DFT results

| formula | system | theory | remark | ΔE relative to wurtzite [meV per formula unit] |
|---|---|---|---|---|
| zinc blende AlN doped with 41.7% Lu on the cation sites | stress-free, one quasi-random Al28Lu20N48 cell | DFT (r2SCAN) | not checked against measurements | 101.6 |
| beryllium-substituted zincblende Al0.75Sc0.25N with a cation-site dopant fraction of 18.8% balanced by vacancies at 6.25% of the nitrogen positions | stress-free, one quasi-random Al27Sc12Be9N45 cell | r2SCAN+rVV10 | not checked against measurements | 79.8 |
| zinc blende AlN doped with 33.3% Cr on the cation sites | stress-free, one quasi-random Al32Cr16N48 cell | DFT (LDA) | not checked against measurements; a structure has almost no gap, so the k-mesh may be too coarse; an electronic state is unsure | -42.7 |
| zinc blende GaN doped with 16.7% Lu on the cation sites | stress-free, one quasi-random Ga40Lu8N48 cell | HSE06 on r2SCAN+rVV10 geometries | not checked against measurements | 46.3 |
| layered hexagonal (held flat) AlN with Ga on 16.7% of the cation sites | stress-free, one quasi-random Al40Ga8N48 cell | DFT-PBEsol | not checked against measurements | 256.5 |
| zinc blende Al0.75Sc0.25N with Y on 16.7% of the cation sites | stress-free, one quasi-random Al28Sc12Y8N48 cell | DFT-PBEsol | not checked against measurements | 119.7 |
| layered hexagonal (held flat) AlN with Zn on 6.25% of the cation sites and Mo on 2.08% of the cation sites | stress-free, one quasi-random Al44Zn3MoN48 cell | DFT (r2SCAN) | not checked against measurements | 215.8 |
| layered hexagonal (held flat) Al0.67Sc0.33N with compensating vacancies on 2.08% of the cation sites and compensating vacancies on 2.08% of the N sites | stress-free, one quasi-random Al31Sc16N47 cell | HSE06 on r2SCAN+rVV10 geometries | not checked against measurements | 52.2 |
| zinc blende AlN doped with 16.7% Sc on the cation sites | stress-free, one quasi-random Al40Sc8N48 cell | DFT-PBEsol | not checked against measurements | 70.7 |
| beryllium- and oxygen-doped cubic rocksalt Al0.67Sc0.33N (4.17% of cation sites and 4.17% of anion sites, respectively) | stress-free, one quasi-random Al30Sc16Be2N46O2 cell | DFT (LDA) | the same calculation in r2SCAN+rVV10 missed its lab check | 19.2 |
| Al0.75Sc0.25N in the NaCl (B1) structure with 12.5% silicon on the metal sites and compensating metal vacancies on 4.17% of them | stress-free, one quasi-random Al28Sc12Si6N48 cell | HSE06 on r2SCAN+rVV10 geometries | the same calculation in r2SCAN+rVV10 missed its lab check | 204.3 |
| zinc blende AlN with Be on 6.25% of the cation sites and compensating vacancies on 2.08% of the N sites | stress-free, one quasi-random Al45Be3N47 cell | DFT (LDA) | not checked against measurements | 26.1 |
| zinc- and oxygen-doped cubic rocksalt Al0.75Sc0.25N (8.33% of cation sites and 8.33% of anion sites, respectively) | stress-free, one quasi-random Al32Sc12Zn4N44O4 cell | DFT-PBEsol | the same calculation in r2SCAN+rVV10 missed its lab check | 106.5 |
| zinc blende GaN doped with 16.7% Yb on the cation sites | stress-free, one quasi-random Ga40Yb8N48 cell | DFT (LDA) | not checked against measurements | 37.9 |
| zincblende Al0.75Sc0.25N with 4.17% of the cations replaced by Be and 4.17% of the anions by O | stress-free, one quasi-random Al34Sc12Be2N46O2 cell | DFT (LDA) | not checked against measurements | 96.5 |
| layered hexagonal ZnO constrained to remain unbuckled with Mg/(total cations) = 25% and the dopants filling entire cation rows along the c direction | stress-free, Zn36Mg12O48 cell | DFT (LDA) | not checked against measurements | 71.2 |
| cubic rocksalt (B1) AlN with 16.7% yttrium substitution on the cation sublattice | stress-free, one quasi-random Al40Y8N48 cell | DFT-PBEsol | the same calculation in r2SCAN+rVV10 missed its lab check | 181.6 |
| Si-doped layered hexagonal AlN with charge-compensating cation vacancies (Si on 18.8%, vacancies on 6.25% of cation sites), layers held flat | stress-free, one quasi-random Al36Si9N48 cell | DFT-PBEsol | not checked against measurements | 192.7 |
| (Mg, Ta)-codoped AlN in the rocksalt structure (4.17% and 2.08% of cation sites, respectively) | stress-free, one quasi-random Al45Mg2TaN48 cell | HSE06 on r2SCAN+rVV10 geometries | the same calculation in r2SCAN+rVV10 missed its lab check | 257.5 |
| cubic rocksalt (B1) Al0.67Sc0.33N with 2.08% boron substitution on the cation sublattice | stress-free, one quasi-random Al31Sc16BN48 cell | HSE06 on r2SCAN+rVV10 geometries | the same calculation in r2SCAN+rVV10 missed its lab check | 119.3 |
| AlN:Mg,Ta (25 and 12.5 cat%, respectively), layered hexagonal structure with the layers fixed flat | stress-free, one quasi-random Al30Mg12Ta6N48 cell | r2SCAN+rVV10 | not checked against measurements | 51.3 |
| GaN, layered hexagonal, buckling suppressed by constraint, Sc dopant on 25% of cation sites | stress-free, one quasi-random Ga36Sc12N48 cell | r2SCAN+rVV10 | not checked against measurements | 268.2 |
| zinc blende GaN doped with 4.17% B on the cation sites | stress-free, one quasi-random Ga46B2N48 cell | HSE06 on r2SCAN+rVV10 geometries | not checked against measurements | 16.0 |
| vacancy-compensated Zr-doped zinc-blende GaN (Zr on 18.8% and vacancies on 6.25% of cation sites) | stress-free, one quasi-random Ga36Zr9N48 cell | r2SCAN+rVV10 | not checked against measurements | 44.4 |